formula & system & method & remark & result \\
\hline
amorphous indium zinc oxide with an atomic In:Zn ratio of 1:5 & Zn atom (bonded to 4 O; 2.39 Å from the defect) at an O vacancy (charge +2; the missing O was bonded to 4 Zn; nearest metals Zn at 1.7 Å, Zn at 2.4 Å, Zn at 2.7 Å, Zn at 2.9 Å and In at 3.1 Å) & r²SCAN & such values missed their lab check; a learned potential made the glass; includes a lasting rearrangement of the glass & C_Q(⁶⁷Zn) 18.8 MHz; asymmetry parameter of the nuclear quadrupole interaction 0.77 \\
amorphous Ga-Zn oxide (Ga:Zn = 1:5) & Zn atom (bonded to 4 O; 3.43 Å from the defect) at an O vacancy holding one H (charge +1; as H on metal; the missing O was bonded to 4 Zn; nearest metals Zn at 1.8 Å, Zn at 1.9 Å, Zn at 2.6 Å, Zn at 2.7 Å and Zn at 3.1 Å) & HSE06 on r²SCAN geometries & such values missed their lab check; a learned potential made the glass & C_Q(⁶⁷Zn) -13.1 MHz \\